Calculated properties

## cubic ZnSe(110)/tetragonal Cu<sub>2</sub>HgGeS<sub>4</sub>(001), fit 2
r2SCAN+rVV10 results
work of separation: 0.352 J/m²
shortest distance across: 2.53 Å
interface dipole: 0.178 eV